Task: estimate the r²SCAN result for Ru6Ta5MoNi4 intermetallic (Fmm2).
Answer: formation energy -0.04 eV/atom

Q: What does r²SCAN give for ordered Mg1.5Zn0.5In (P4/mmm)?
A: The formation energy is -0.10 eV/atom.

Task: estimate the HSE result for MgPbSSe (P-6m2).
Answer: formation energy -0.94 eV/atom

Q: What does rVV10 give for Sb2STe2 (R-3m)?
A: The formation energy is -0.22 eV/atom.

Task: estimate the MACE-MPA-0 (machine-learned potential) result for Ga3AlSb4 (Amm2).
Answer: formation energy -0.17 eV/atom

Task: estimate the SevenNet-l3i5 (machine-learned potential) result for LaScAl2O6 (lanthanum scandium aluminum oxide) (Imm2).
Answer: formation energy -3.21 eV/atom

Task: estimate the SCAN+rVV10 result for AtCl3 (Cmc2_1).
Answer: formation energy -0.57 eV/atom

Task: estimate the SevenNet-l3i5 (machine-learned potential) result for Sc4InGaN2 (P-6m2).
Answer: formation energy -1.27 eV/atom